First-principles data

Calculations on Sr substituting for Zr in ZrTe (space group P-6m2) (1 in 18) with r2SCAN+SOC (remark: doubtful: it includes the strain energy of another functional's geometry) yield a substitution energy of 0.44 eV.